Computed values

compound  functional  remark  forward activation barrier from the adsorbed reactant [eV]
CH$_3$C(CH$_2$)(O)C(CH$_2$)CH$_2$(ads) → CH$_3$C(CH$_2$)(O)C(CH)CH$_2$(ads) + H(ads) on the Ru(10-11) surface  optB88-vdW//rev-vdW-DF2  the same calculation in rev-vdW-DF2 missed its lab check  0.53
the reaction CCC* → C2* + C* on Mo(321)  RPBE//rev-vdW-DF2  -  0.45